DFT results

Calculations on Li2Zn2PAs [R3m] ((0001) biaxial strain ε = +1.2% (a {111} plane of the underlying cubic structure)) with LDA+U yield a calculated widest gap near the Fermi level of 0.979 eV and a calculated gap between filled and empty levels of 0.979 eV. With PET-OMat-S+D3(BJ) (machine-learned potential), we obtain for ZnGeN2 [R3m] a formation energy of -0.16 eV/atom. Calculations on the YGa2 (11-20) surface [P6/mmm] (10.6 Å slab) with DFT-PBE yield a work function of 4.29 eV. With rev-vdW-DF2, we obtain for the V_{Se}⁰ defect in W2SeTe3 [P3m1] (24-atom supercell) a mean outward shift of the defect site's first shell of neighbours of -0.096 Å and a largest shift of a host atom of 0.116 Å. With PBE+D3(BJ), we obtain for NaLi7F8 [Fm-3m] an electron effective mass of 0.81 m_e. With PET-MAD-S 1.6 (machine-learned potential), we obtain for the As_{Sb}⁰ defect in In3AsSb2 [Cm] (30-atom supercell at +2.25% equibiaxial strain parallel to (001), pure elements as reservoirs) a formation energy of -0.14 eV. With SevenNet-l3i5 (machine-learned potential), we obtain for the Cl_{S} defect in Pb3S2Se [I4/mmm] (1/10 substitution) a substitution energy of -0.77 eV. With PET-MAD-S 1.6 (machine-learned potential), we obtain for Pb2CGe [R3m] a formation energy of 0.97 eV/atom.